At the DFT (r2SCAN) level, Ru3Ir in P63/mmc shows a shear modulus G of 216 GPa and a modulus of elasticity of 537 GPa.
At the DFT-PBEsol level, orthorhombic Co5AlSi2 in Immm shows a crystal density of 7.43 g/cc, an E_compound − E_competing phases of 100 meV per atom and a total density of states (TDOS) at EF of 0.76 per eV per atom.
At the DFT (r2SCAN) level, the (211) surface of HfFe4Si2 in Pnnm shows a surface energy σ of 2.24 J/m².
At the r²SCAN+U level, monoclinic MgMn6O12 in Cc shows a shear modulus G of 80 GPa and a modulus of elasticity of 199 GPa.
At the DFT (r2SCAN) level, the (111) surface of Mn7Pd9 in I4/mmm shows a work function Φ of 4.56 eV.
According to DFT (r2SCAN), Sm2MgSnO6 in P21/c has a ΔEf of -3.07 eV per atom.
At the DFT (r2SCAN) level, Zn3Fe2SiS8 in P21 shows a ΔEf of -0.73 eV per atom.
At the DFT (r2SCAN) level, A15 W3Si shows a cell volume per atom of 14.8 Å3/atom.
According to DFT (r2SCAN), monoclinic Hf2NbO6 in P21/c has a ΔEf of -3.44 eV per atom.
According to r²SCAN+rVV10, monoclinic Zn2Nb2Se5 in P21/c has a crystal density of 6.06 g/cc, an E_compound − E_competing phases of 85 meV per atom and an atomisation energy per atom of 4.24 eV per atom.
According to r²SCAN+U, orthorhombic Mg5V3O8 in Amm2 has a maximum on-site magnetic moment of 2.20 μ_B, a spontaneous magnetization of 0.00 T and a min(E_non-FM) − EFM of -212 meV per magnetic atom.
According to DFT (r2SCAN), orthorhombic CuSi2N3 in Cmc21 has a magnetic moment per atom of 0.00 μ_B/atom.
According to r²SCAN+rVV10, triclinic V3PdSb3 in P-1 has a crystal density of 7.74 g/cc, an E_compound − E_competing phases of 52 meV per atom, an atomisation energy per atom of 4.22 eV per atom and a total density of states (TDOS) at EF of 0.49 per eV per atom.
According to DFT (r2SCAN), rhombohedral Mg3Rh2H12 in R3 has a crystal density of 3.31 g/cc and an atomisation energy per atom of 2.92 eV per atom.
At the r²SCAN+U+rVV10 level, CrC3O6 in R-3 shows a calculated bandgap energy of 3.58 eV.
According to DFT (r2SCAN), NdCuMnTe3 in Cmcm (remark: 4f levels left out) has a calculated bandgap energy of 0.56 eV.
According to r²SCAN+rVV10, hexagonal W3O4Se2 in P63/m has a magnetic moment per atom of 0.00 μ_B/atom.
At the DFT-PBEsol level, CrMnIr4 in Pmmn shows a cell volume per atom of 13.2 Å3/atom.
At the DFT (r2SCAN) level, tetragonal NaAgCuAuS2 in I-4m2 shows a cell volume per atom of 19.6 Å3/atom.
At the DFT (r2SCAN) level, monoclinic AgRuTaO5 in Pc shows a cell volume per atom of 11.8 Å3/atom.
According to HSE06+D3, orthorhombic YSbSe4 in Pmn21 has a calculated bandgap energy of 1.44 eV.
At the r²SCAN+rVV10 level, WSb2Se5 in P1 shows a ΔEf of -0.37 eV per atom.
According to DFT (r2SCAN), trigonal TlYNbO2 in P3 has a ΔEf of -2.23 eV per atom.
According to r²SCAN+rVV10, tetragonal Zn2O(CN2) in P-4m2 has a ΔEf of -0.65 eV per atom.